Computed values

SbI3Cl8 [P-1], substitutional Se on the I site (next to 2 I), 16.7% Se-doped by LDA (remark: doubtful: the moment doesn't fit the electron count, so bands are partly filled on this k-mesh) => total spin moment per cell 0.716 Bohr magnetons, maximum atom-resolved spin moment 0.109 Bohr magnetons
Ge3Si3N8 [Pm], neutral Ge-site vacancy (site 2 of 3), 28 atoms per supercell by mBJ => total spin moment per cell 4 Bohr magnetons, maximum atom-resolved spin moment 0.902 Bohr magnetons